First-principles data

| Compound | Method | Remark | Solute segregation energy from the preferred site in bulk ruthenium (negative for binding) [eV] |
|---|---|---|---|
| Ge diffusion along the (11-21)[1-100] symmetric tilt grain boundary in hcp Ru | PBEsol | the same calculation in r2SCAN missed its lab check | -0.73 |